Relaxed structures from a DFT study of interstitial H near the interface of HfO2 on GaN(0001)

They can include metastable forms and reference structures, such as a clean host or a free molecule. Learned potentials proposed many of the starting structures, and made any amorphous part.

A periodic cell (Ga75H5Hf36N75O73, charge -1), relaxed in r2SCAN:
264
Lattice="11.4785 0 0 -0.4415 11.47 0 0.3635 -0.1144 23.3649" pbc="T T T"
N 6.707 0.409 0.065
N 8.944 2.591 0.069
N 5.767 3.36 0.066
N 2.56 3.964 0.102
N 10.974 4.718 0.135
N 4.89 6.368 0.101
N 1.827 7.012 0.113
N 10.244 7.862 0.084
N 0.989 10.241 0.104
N 0.557 1.574 0.175
N 6.992 8.627 0.2
N 4.157 9.338 0.204
N 8.003 5.626 0.256
N 9.319 10.915 0.309
N 3.662 0.962 0.374
Ga 4.364 4.556 0.706
Ga 0.548 8.415 0.692
Ga 8.81 9.066 0.708
Ga 8.472 0.835 0.767
Ga 10.725 2.903 0.808
Ga 7.534 3.775 0.763
Ga 1.255 5.253 0.786
Ga 9.828 6.099 0.814
Ga 5.828 10.07 0.835
Ga 2.789 10.582 0.767
Ga 5.384 1.614 0.865
Ga 2.235 2.189 0.887
Ga 6.62 6.847 0.935
Ga 3.548 7.594 0.869
Ga -0.349 11.373 0.979
N 8.449 0.75 2.734
N 7.552 3.805 2.736
N 4.422 4.564 2.707
N 1.338 5.308 2.749
N 0.498 8.379 2.693
N 8.865 9.126 2.707
N 5.359 1.532 2.798
N 2.249 2.249 2.822
N 10.66 2.992 2.779
N 9.757 6.091 2.768
N 6.643 6.847 2.836
N 3.555 7.609 2.8
N 5.807 9.966 2.788
N 2.708 10.657 2.757
N -0.392 11.401 2.873
Ga 6.692 0.265 3.419
Ga 3.587 0.97 3.408
Ga 8.878 2.525 3.394
Ga 5.773 3.328 3.389
Ga 2.674 4.051 3.401
Ga 11.066 4.793 3.406
Ga 7.997 5.577 3.415
Ga 4.864 6.323 3.419
Ga 1.776 7.092 3.398
Ga 10.207 7.887 3.371
Ga 7.114 8.656 3.402
Ga 4.036 9.406 3.397
Ga 0.961 10.123 3.424
Ga 9.29 10.901 3.402
Ga 0.488 1.735 3.457
N 5.767 3.307 5.343
N 10.191 7.881 5.336
N 4.016 9.395 5.35
N 6.671 0.234 5.357
N 3.568 0.984 5.36
N 0.477 1.745 5.394
N 8.861 2.516 5.353
N 2.67 4.06 5.357
N 11.059 4.809 5.368
N 7.973 5.583 5.361
N 4.877 6.344 5.361
N 1.781 7.096 5.361
N 7.108 8.642 5.357
N 0.924 10.139 5.375
N 9.3 10.915 5.353
Ga 8.434 0.723 6
Ga 5.341 1.508 5.968
Ga 2.247 2.273 6.001
Ga 10.625 3.022 6.008
Ga 7.537 3.796 5.991
Ga 4.433 4.567 6.001
Ga 1.343 5.319 6.031
Ga 9.738 6.105 5.987
Ga 6.641 6.864 5.999
Ga 3.55 7.618 5.998
Ga 0.464 8.363 6.032
Ga 8.871 9.139 6.021
Ga 5.778 9.914 5.986
Ga 2.689 10.663 5.997
Ga 11.07 11.42 5.999
N 11.508 -0.037 7.949
N 8.432 0.699 7.944
N 5.344 1.497 7.905
N 2.244 2.288 7.949
N 7.534 3.791 7.941
N 4.428 4.574 7.939
N 9.704 6.112 7.933
N 3.542 7.621 7.945
N 5.766 9.914 7.927
N 2.672 10.664 7.939
N 10.621 3.013 7.96
N 1.316 5.316 8.002
N 6.624 6.879 7.954
N 0.446 8.356 7.988
N 8.872 9.145 7.98
Ga 3.575 0.993 8.529
Ga 5.745 3.284 8.548
Ga 6.654 0.216 8.57
Ga 0.493 1.738 8.587
Ga 8.845 2.482 8.557
Ga 2.679 4.072 8.642
Ga 10.994 4.825 8.576
Ga 7.943 5.596 8.574
Ga 4.854 6.351 8.603
Ga 7.093 8.671 8.609
Ga 4.011 9.403 8.585
Ga 0.9 10.152 8.59
Ga 9.325 10.919 8.645
Ga 1.793 7.1 8.655
Ga 10.16 7.855 8.671
N 3.593 0.99 10.442
N 6.66 0.218 10.51
N 8.814 2.417 10.51
N 5.758 3.265 10.47
N 10.606 4.754 10.489
N 7.825 5.599 10.518
N 4.034 9.452 10.534
N 0.888 10.153 10.525
N 0.52 1.745 10.553
N 2.79 4.051 10.581
N 4.825 6.372 10.561
N 1.847 7.15 10.584
N 7.094 8.716 10.553
N 9.35 10.926 10.614
N 10.143 7.833 10.654
Ga 7.508 3.751 11.014
H 11.447 5.065 11.023
Ga 5.342 1.499 11.126
Ga 2.331 2.267 11.11
Ga 10.574 2.935 11.058
Ga 6.576 6.949 11.085
Ga 2.666 10.703 11.071
Ga 8.392 0.65 11.17
Ga 3.562 7.708 11.187
Ga 0.469 8.364 11.181
Ga 11.56 -0.048 11.291
Ga 4.543 4.565 11.269
Ga 9.483 6.126 11.348
Ga 8.851 9.16 11.345
Ga 5.756 9.976 11.252
Ga 1.677 5.3 11.606
O 5.336 1.35 12.928
O 10.616 2.741 12.915
O 7.675 3.666 12.859
O 6.435 7.045 12.926
H 8.828 9.224 12.898
O 2.541 10.947 12.87
O 2.489 2.213 12.973
O 5.184 4.377 13.04
O 0.678 8.55 13.045
O 8.316 0.629 13.103
O 3.441 7.973 13.084
O 5.704 10.028 13.118
O 0.342 0.031 13.163
O 2.859 5.352 13.155
O 8.97 6.121 13.172
Hf 8.866 2.465 13.923
Hf 1.682 6.913 13.86
Hf 0.765 1.928 13.976
Hf 6.866 5.292 13.969
Hf 3.911 0.83 14.117
Hf 5.167 8.185 14.161
Hf 1.282 10.116 14.342
Hf 3.998 4.587 14.702
O 0.057 5.899 14.662
Hf 6.945 11.103 14.654
O 5.078 6.269 14.765
O 6.884 9.032 14.953
O 8.886 4.148 15.053
Hf 9.586 6.215 15.083
O 1.921 0.78 15.171
O 3.148 10.44 15.164
O 1.471 3.302 15.303
O 10.451 1.872 15.401
O 5.613 0.407 15.504
O 4.08 2.517 15.492
O 2.534 5.914 15.522
O 1.52 8.222 15.494
O 7.79 1.711 15.555
O 6.039 4.162 15.613
O 7.605 6.425 15.68
O -0.078 10.158 15.838
O 8.607 10.702 15.879
O 9.767 7.959 16.236
O 4.342 8.442 16.16
Hf 0.793 4.9 16.338
Hf 6.01 2.241 16.642
Hf 7.848 8.781 16.644
Hf 10.741 0.176 16.659
O 10.034 5.228 16.834
Hf 4.26 10.462 16.845
Hf 9.368 3.138 16.911
Hf 2.525 2.186 16.987
Hf 3.001 7.231 17.003
O 6.31 10.176 17.107
O 4.618 5.763 17.231
Hf 0.038 8.595 17.22
O 2.446 4.27 17.399
Hf 6.672 5.49 17.372
O 7.506 3.497 17.53
O 0.726 6.573 17.537
O 0.848 1.215 17.564
O 3.541 0.502 17.708
O 11.405 3.651 17.691
O 6.844 7.513 17.938
O 2.028 8.924 17.91
O 9.818 1.445 18.046
O 4.474 2.845 18.09
O 10.652 10.222 18.211
O 6.078 0.88 18.272
O 8.224 9.542 18.661
Hf 3.827 4.735 18.802
Hf 10.456 5.602 18.85
O 8.468 5.825 18.759
O 4.46 9.801 18.818
O 3.142 6.751 19.048
O 10.453 7.651 19.125
Hf 6.397 10.561 19.142
Hf 11.541 2.255 19.198
O 5.879 4.91 19.234
O 2.216 2.638 19.348
Hf 4.301 1.203 19.582
O 10.043 3.701 19.643
Hf 7.939 7.58 19.699
Hf 2.887 8.955 19.727
Hf 9.652 10.478 19.949
O 8.352 0.173 20.408
O 11.382 0.582 20.356
O 6.457 8.932 20.445
O 2.347 10.734 20.352
O 1.428 5.101 20.614
O 5.703 0.08 20.698
O 5.554 2.529 20.652
O 1.364 7.884 20.823
O 3.936 4.708 20.97
O 9.048 8.743 21.005
Hf 6.156 4.431 21.138
O 10.099 5.886 21.057
O 4.008 7.923 21.136
O 6.923 6.465 21.176
O 11.185 9.859 21.226
O 0.221 2.891 21.282
O 7.924 3.42 21.266
Hf 10.852 7.833 21.283
O 2.97 1.474 21.38
Hf 2.17 3.336 21.418
Hf 2.645 6.44 21.401
Hf 7.073 1.338 21.476
Hf 1.444 -0.051 21.625
Hf 9.98 3.919 21.662
Hf 5.8 8.024 22.051
H 8.259 5.753 22.631
H 3.972 0.949 22.719
H 9.79 10.806 22.663

A periodic cell (Ga75H5Hf36N75O73, net moment 1 μB), relaxed in r2SCAN:
264
Lattice="11.4785 0 0 -0.4415 11.47 0 0.3635 -0.1144 23.3649" pbc="T T T"
N 6.716 0.412 0.074
N 8.949 2.594 0.079
N 5.777 3.365 0.076
N 2.566 3.963 0.102
N 10.979 4.715 0.145
N 4.892 6.367 0.106
N 1.83 7.016 0.113
N 10.244 7.864 0.095
N 0.996 10.244 0.104
N 0.563 1.576 0.184
N 6.99 8.626 0.199
N 4.16 9.338 0.212
N 8.007 5.628 0.265
N 9.323 10.915 0.316
N 3.669 0.966 0.362
Ga 4.369 4.558 0.706
Ga 0.552 8.418 0.687
Ga 8.809 9.068 0.709
Ga 8.48 0.839 0.773
Ga 10.73 2.905 0.814
Ga 7.544 3.779 0.772
Ga 1.262 5.254 0.781
Ga 9.833 6.099 0.816
Ga 5.841 10.074 0.825
Ga 2.792 10.588 0.764
Ga 5.392 1.618 0.864
Ga 2.244 2.193 0.88
Ga 6.624 6.851 0.932
Ga 3.549 7.589 0.862
Ga -0.345 11.37 0.975
N 8.465 0.756 2.743
N 7.572 3.809 2.747
N 4.441 4.567 2.709
N 1.356 5.312 2.748
N 0.511 8.386 2.694
N 8.878 9.129 2.714
N 5.377 1.535 2.799
N 2.265 2.25 2.819
N 10.675 2.995 2.784
N 9.774 6.095 2.772
N 6.662 6.849 2.838
N 3.575 7.614 2.797
N 5.823 9.97 2.784
N 2.726 10.662 2.755
N -0.38 11.406 2.873
Ga 6.709 0.267 3.422
Ga 3.607 0.974 3.403
Ga 8.898 2.529 3.404
Ga 5.794 3.331 3.39
Ga 2.694 4.052 3.392
Ga 11.084 4.796 3.402
Ga 8.018 5.582 3.422
Ga 4.886 6.325 3.416
Ga 1.796 7.098 3.387
Ga 10.222 7.888 3.372
Ga 7.128 8.657 3.402
Ga 4.056 9.409 3.392
Ga 0.979 10.13 3.417
Ga 9.304 10.904 3.405
Ga 0.504 1.739 3.455
N 5.799 3.311 5.346
N 2.701 4.062 5.349
N 1.811 7.11 5.349
N 10.212 7.883 5.343
N 4.045 9.404 5.349
N 6.698 0.238 5.364
N 3.598 0.99 5.354
N 0.497 1.756 5.393
N 8.892 2.524 5.366
N 11.087 4.814 5.363
N 8.008 5.59 5.372
N 4.908 6.35 5.361
N 7.128 8.646 5.36
N 0.95 10.156 5.37
N 9.321 10.922 5.36
Ga 8.459 0.736 6.012
Ga 5.369 1.514 5.968
Ga 2.271 2.273 5.987
Ga 10.654 3.037 6.023
Ga 7.569 3.805 5.998
Ga 4.464 4.572 5.993
Ga 1.373 5.328 5.999
Ga 9.776 6.103 6.006
Ga 6.675 6.867 6.006
Ga 3.581 7.626 5.988
Ga 0.489 8.377 6.011
Ga 8.89 9.146 6.021
Ga 5.806 9.92 5.996
Ga 2.718 10.674 5.992
Ga 11.09 11.433 5.995
N 11.533 -0.02 7.944
N 5.379 1.5 7.906
N 2.274 2.28 7.93
N 7.577 3.801 7.948
N 4.472 4.575 7.934
N 3.585 7.63 7.939
N 5.802 9.915 7.942
N 2.712 10.68 7.935
N 8.464 0.72 7.962
N 10.663 3.038 7.985
N 1.371 5.335 7.954
N 9.773 6.103 7.963
N 6.675 6.874 7.964
N 0.481 8.382 7.963
N 8.892 9.153 7.978
Ga 3.613 1.006 8.539
Ga 5.794 3.283 8.543
Ga 6.687 0.22 8.584
Ga 0.527 1.748 8.596
Ga 8.888 2.503 8.582
Ga 2.709 4.065 8.582
Ga 11.09 4.837 8.629
Ga 8.006 5.597 8.597
Ga 4.904 6.356 8.599
Ga 1.826 7.119 8.592
Ga 7.125 8.662 8.635
Ga 4.042 9.41 8.59
Ga 0.937 10.177 8.57
Ga 9.353 10.926 8.645
Ga 10.197 7.874 8.656
N 6.692 0.214 10.525
N 3.633 1.023 10.458
N 8.878 2.478 10.547
N 5.79 3.274 10.464
N 2.715 4.082 10.516
N 7.989 5.596 10.541
N 1.828 7.146 10.535
N 4.032 9.433 10.538
N 0.929 10.193 10.495
N 0.557 1.756 10.563
N 11.069 4.825 10.601
N 4.884 6.364 10.558
N 10.182 7.88 10.611
N 7.114 8.687 10.584
N 9.374 10.935 10.607
Ga 7.538 3.793 11.049
Ga 2.354 2.292 11.13
Ga 10.663 3.017 11.068
Ga 6.672 6.898 11.144
Ga 0.477 8.426 11.144
Ga 2.695 10.726 11.08
Ga 8.434 0.673 11.17
Ga 5.386 1.508 11.162
Ga 4.491 4.551 11.16
Ga 1.382 5.364 11.245
Ga 3.569 7.668 11.181
Ga 11.582 -0.025 11.267
Ga 8.878 9.159 11.349
Ga 5.767 9.953 11.265
Ga 9.735 6.113 11.351
H 0.252 6.407 12.375
O 10.611 2.816 12.929
O 7.531 3.661 12.908
H 8.85 9.245 12.899
O 2.516 11.027 12.862
O 5.38 1.294 12.962
O 2.516 2.35 13.015
O 4.877 4.251 12.97
O 2.247 5.233 12.982
O 6.395 6.919 12.98
O 0.679 8.714 12.99
O 0.338 0.101 13.133
O 8.313 0.616 13.09
O 9.148 6.193 13.107
O 3.38 7.868 13.06
O 5.638 9.952 13.117
Hf 1.47 6.992 13.818
Hf 8.829 2.47 13.905
Hf 0.725 1.947 13.989
Hf 6.524 5.129 14.074
Hf 3.924 0.829 14.154
Hf 5.107 8.049 14.172
Hf 1.243 10.187 14.338
Hf 3.45 4.4 14.407
O 4.752 6.067 14.645
Hf 6.879 11.086 14.616
O 11.421 5.942 14.729
Hf 9.434 6.181 15.038
O 6.797 9.014 14.962
O 8.893 4.114 15.062
O 1.901 0.822 15.169
O 1.52 3.412 15.218
O 3.103 10.441 15.158
O 10.456 1.86 15.373
O 2.409 5.937 15.434
O 5.575 0.386 15.538
O 7.753 1.709 15.518
O 4.014 2.519 15.471
O 1.401 8.266 15.463
O 7.44 6.363 15.607
O 6.025 4.113 15.75
O 11.318 10.186 15.784
O 8.538 10.717 15.862
O 4.288 8.387 16.119
O 9.692 7.945 16.227
Hf 0.708 4.94 16.346
Hf 7.813 8.824 16.637
Hf 10.693 0.181 16.667
Hf 5.997 2.231 16.675
Hf 9.348 3.135 16.908
O 9.956 5.235 16.875
Hf 4.2 10.4 16.851
Hf 2.517 2.203 17.019
Hf 2.975 7.148 16.985
Hf 0 8.6 17.134
O 6.24 10.16 17.132
O 4.647 5.862 17.306
O 2.436 4.343 17.371
Hf 6.675 5.467 17.415
O 0.836 1.199 17.546
O 0.681 6.592 17.543
O 7.516 3.451 17.583
O 11.385 3.597 17.617
O 3.542 0.51 17.701
O 2.051 8.909 17.848
O 6.889 7.507 17.922
O 9.791 1.433 18.047
O 4.431 2.833 18.1
O 10.645 10.201 18.185
O 6.101 0.911 18.331
O 8.206 9.575 18.655
Hf 3.829 4.739 18.793
O 8.409 5.786 18.824
O 4.427 9.827 18.843
Hf 10.39 5.619 18.861
O 3.069 6.733 19.07
Hf 11.53 2.254 19.185
O 5.866 4.859 19.249
O 10.344 7.646 19.151
Hf 6.383 10.567 19.15
O 2.148 2.692 19.324
Hf 4.318 1.164 19.598
O 10.066 3.711 19.638
Hf 7.947 7.595 19.695
Hf 2.848 8.936 19.697
Hf 9.646 10.478 19.939
O 11.394 0.568 20.317
O 2.332 10.726 20.336
O 8.356 0.173 20.42
O 6.449 8.926 20.431
O 5.702 0.063 20.73
O 5.541 2.515 20.683
O 1.354 5.11 20.693
O 1.328 7.894 20.818
O 3.898 4.711 20.953
O 9.026 8.772 21.028
Hf 6.156 4.416 21.148
O 10.064 5.888 21.089
O 3.99 7.938 21.131
O 6.904 6.464 21.171
O 11.17 9.865 21.236
O 2.957 1.48 21.347
O 11.683 2.851 21.295
O 7.929 3.415 21.27
Hf 10.822 7.837 21.292
Hf 2.148 3.342 21.41
Hf 2.618 6.443 21.382
Hf 7.082 1.334 21.48
Hf 1.438 -0.053 21.602
Hf 9.987 3.917 21.662
Hf 5.791 8.014 22.029
H 8.274 5.747 22.637
H 3.985 0.951 22.707
H 9.789 10.801 22.668

A periodic cell (Ga75H5Hf36N75O73, net moment 1 μB), relaxed in r2SCAN:
264
Lattice="11.4785 0 0 -0.4415 11.47 0 0.3635 -0.1144 23.3649" pbc="T T T"
N 8.948 2.59 0.049
N 6.72 0.408 0.07
N 5.784 3.353 0.061
N 2.567 3.958 0.112
N 10.985 4.714 0.122
N 4.897 6.36 0.114
N 1.836 7.01 0.135
N 10.252 7.864 0.099
N 0.998 10.239 0.105
N 0.57 1.576 0.159
N 7.005 8.625 0.211
N 4.166 9.331 0.217
N 8.016 5.627 0.259
N 9.329 10.912 0.322
N 3.672 0.958 0.353
Ga 4.376 4.548 0.713
Ga 0.558 8.417 0.699
Ga 8.819 9.064 0.729
Ga 8.486 0.833 0.766
Ga 10.73 2.901 0.79
Ga 7.554 3.775 0.763
Ga 1.264 5.248 0.795
Ga 9.844 6.095 0.814
Ga 5.848 10.071 0.843
Ga 2.796 10.579 0.761
Ga 5.396 1.606 0.865
Ga 2.249 2.18 0.88
Ga 6.637 6.846 0.938
Ga 3.555 7.581 0.886
Ga -0.336 11.37 0.975
N 8.478 0.747 2.737
N 7.587 3.801 2.737
N 4.458 4.554 2.709
N 0.52 8.374 2.701
N 8.891 9.117 2.726
N 5.388 1.523 2.795
N 2.279 2.234 2.814
N 10.687 2.986 2.768
N 1.366 5.299 2.756
N 9.789 6.083 2.771
N 6.676 6.838 2.843
N 3.587 7.6 2.811
N 5.835 9.959 2.794
N 2.736 10.648 2.753
N -0.367 11.395 2.871
Ga 6.724 0.258 3.421
Ga 3.619 0.958 3.399
Ga 0.514 1.728 3.445
Ga 8.911 2.518 3.394
Ga 5.813 3.317 3.385
Ga 2.71 4.035 3.385
Ga 11.093 4.782 3.405
Ga 8.033 5.571 3.423
Ga 4.9 6.315 3.421
Ga 1.804 7.088 3.392
Ga 10.233 7.874 3.382
Ga 7.14 8.648 3.41
Ga 4.065 9.4 3.396
Ga 0.989 10.118 3.42
Ga 9.317 10.896 3.404
N 5.831 3.291 5.34
N 2.731 4.036 5.34
N 6.719 0.222 5.362
N 3.62 0.965 5.35
N 0.518 1.73 5.383
N 8.911 2.509 5.359
N 11.109 4.794 5.373
N 8.032 5.577 5.379
N 4.927 6.336 5.369
N 1.825 7.095 5.352
N 10.226 7.86 5.358
N 7.144 8.63 5.368
N 4.06 9.385 5.352
N 0.964 10.127 5.375
N 9.337 10.905 5.36
Ga 8.478 0.72 6.007
Ga 5.391 1.496 5.962
Ga 2.294 2.245 5.968
Ga 10.677 3.006 6.006
Ga 7.597 3.792 5.998
Ga 4.497 4.549 5.975
Ga 1.41 5.307 5.98
Ga 9.797 6.081 6.022
Ga 6.696 6.851 6.009
Ga 3.592 7.61 5.989
Ga 0.501 8.352 6.025
Ga 8.906 9.129 6.024
Ga 5.819 9.906 5.99
Ga 2.732 10.65 5.988
Ga 11.108 11.407 5.988
N 5.406 1.484 7.901
N 2.304 2.24 7.913
N 4.524 4.548 7.913
N 1.441 5.302 7.935
N 3.584 7.61 7.949
N 5.809 9.905 7.938
N 2.722 10.646 7.935
N 11.111 11.411 7.94
N 8.485 0.71 7.961
N 10.698 2.991 7.968
N 7.618 3.798 7.956
N 9.812 6.061 8.005
N 6.696 6.86 7.974
N 0.482 8.34 7.992
N 8.906 9.134 7.986
Ga 3.642 0.969 8.52
Ga 5.84 3.262 8.533
Ga 2.776 4.012 8.537
Ga 6.709 0.206 8.579
Ga 0.562 1.702 8.577
Ga 8.918 2.492 8.575
Ga 11.167 4.78 8.557
Ga 8.028 5.592 8.627
Ga 4.909 6.336 8.57
Ga 1.828 7.085 8.607
Ga 7.13 8.662 8.62
Ga 4.055 9.388 8.586
Ga 0.95 10.14 8.569
Ga 9.367 10.914 8.64
Ga 10.188 7.847 8.687
N 3.679 0.956 10.437
N 6.721 0.207 10.525
N 0.62 1.662 10.547
N 8.928 2.494 10.547
N 5.873 3.243 10.458
N 2.886 3.961 10.472
N 11.432 4.579 10.497
N 4.834 6.346 10.526
N 4.04 9.395 10.542
N 0.944 10.13 10.505
N 7.92 5.633 10.589
N 1.785 7.071 10.598
N 7.097 8.711 10.569
N 9.383 10.965 10.61
N 10.118 7.922 10.659
H 10.815 5.253 10.998
Ga 5.414 1.489 11.138
Ga 2.41 2.208 11.107
Ga 10.734 2.893 11.064
Ga 7.589 3.792 11.081
Ga 4.604 4.512 11.137
Ga 6.571 6.95 11.103
Ga 0.439 8.395 11.149
Ga 2.712 10.682 11.075
Ga 8.446 0.696 11.185
Ga 1.66 5.213 11.164
Ga 3.546 7.651 11.189
Ga 8.832 9.237 11.344
Ga 5.761 9.963 11.271
Ga 11.169 11.389 11.273
Ga 9.409 6.341 11.666
O 5.36 1.341 12.941
O 10.628 2.797 12.923
O 7.56 3.693 12.942
O 6.232 7.036 12.923
H 8.78 9.278 12.9
O 2.52 10.983 12.859
O 2.522 2.285 12.982
O 4.92 4.351 12.966
O 2.194 5.253 12.977
O 0.585 8.612 13.018
O 0.35 0.059 13.143
O 8.31 0.651 13.111
O 3.321 7.901 13.067
O 5.617 10.007 13.127
O 8.638 6.259 13.37
Hf 8.848 2.497 13.94
Hf 1.513 7.008 13.869
Hf 0.743 1.932 13.98
Hf 6.629 5.294 14.042
Hf 3.926 0.83 14.126
Hf 5.043 8.148 14.188
Hf 1.247 10.173 14.346
Hf 3.583 4.446 14.457
O 11.375 5.959 14.625
Hf 6.9 11.1 14.646
O 4.794 6.151 14.682
O 6.771 9.027 14.971
O 8.942 4.128 15.112
O 3.126 10.434 15.146
O 1.912 0.805 15.168
O 1.554 3.412 15.168
Hf 9.441 6.217 15.193
O 10.473 1.838 15.364
O 2.421 5.934 15.418
O 5.583 0.421 15.524
O 4.022 2.539 15.457
O 1.461 8.263 15.469
O 7.783 1.735 15.567
O 6.018 4.16 15.673
O 7.442 6.434 15.735
O -0.132 10.164 15.817
O 8.543 10.692 15.867
O 4.274 8.414 16.176
Hf 0.706 4.907 16.298
O 9.681 7.958 16.315
Hf 5.985 2.281 16.645
Hf 10.691 0.17 16.658
Hf 7.751 8.791 16.669
O 10.002 5.228 16.924
Hf 4.211 10.442 16.857
Hf 2.491 2.207 17.004
Hf 9.332 3.128 16.956
Hf 2.952 7.152 17.004
O 6.247 10.196 17.128
Hf 0.01 8.616 17.226
O 2.409 4.347 17.349
O 4.589 5.821 17.293
Hf 6.605 5.492 17.436
O 11.429 3.501 17.505
O 0.706 6.576 17.476
O 0.854 1.147 17.56
O 7.481 3.513 17.586
O 3.539 0.537 17.695
O 2.018 8.91 17.893
O 9.787 1.421 18.049
O 6.762 7.542 17.984
O 4.435 2.866 18.078
O 10.614 10.225 18.202
O 6.088 0.932 18.309
O 8.178 9.569 18.67
Hf 3.77 4.729 18.819
O 8.443 5.906 18.802
O 4.425 9.855 18.843
Hf 10.422 5.705 18.882
O 3.056 6.737 19.069
O 10.562 7.716 19.137
Hf 11.545 2.258 19.162
Hf 6.373 10.603 19.161
O 2.161 2.727 19.306
O 5.822 4.915 19.279
Hf 4.325 1.209 19.586
O 10.086 3.752 19.561
Hf 7.844 7.626 19.738
Hf 2.865 8.943 19.723
Hf 9.632 10.5 19.946
O 11.405 0.58 20.304
O 8.349 0.201 20.421
O 2.335 10.72 20.368
O 6.415 8.989 20.493
O 5.699 0.108 20.726
O 5.547 2.548 20.668
O 1.37 5.121 20.672
O 1.357 7.924 20.877
O 3.884 4.703 20.981
O 9.032 8.75 20.985
O 10.085 5.914 21.06
O 4.002 7.911 21.122
O 7.93 3.457 21.246
Hf 6.131 4.445 21.173
O 6.879 6.486 21.192
O 2.95 1.506 21.326
O 11.662 2.87 21.256
Hf 10.844 7.867 21.304
O 11.138 9.895 21.267
Hf 2.131 3.351 21.442
Hf 2.62 6.449 21.418
Hf 7.08 1.369 21.494
Hf 1.436 -0.041 21.616
Hf 9.982 3.934 21.624
Hf 5.764 8.044 22.084
H 8.28 5.754 22.634
H 3.996 0.942 22.698
H 9.803 10.783 22.676
